HBiSe2O6, neutral Se vacancy (site 1 of 2) in a sheet, 30-atom cell; r2SCAN+D3(BJ); total magnetization of the cell: 2 μB; highest spin magnetic moment among all atomic sites: 0.653 μB
Rb2CaMgSb2 (P-4m2, #115), neutral antimony-site vacancy, 24-atom cell; r2SCAN (remark: doubtful); total magnetization of the cell: 0.333 μB; highest spin magnetic moment among all atomic sites: 0.048 μB